DFT results

| Formula | Space group | System | Functional | Depairing current density without defects [MA/cm²] |
|---|---|---|---|---|
| Sc3TaOs4 | Im-3m | spin-orbit: if heavy | derived from Eliashberg theory (on r2SCAN's linear response, with PBEsol's spin-orbit correction) | 0.00 |
| Hf2ZrN2 | R-3m | - | derived from Eliashberg theory (on r2SCAN's linear response, with PBEsol's spin-orbit correction) | 0.46 |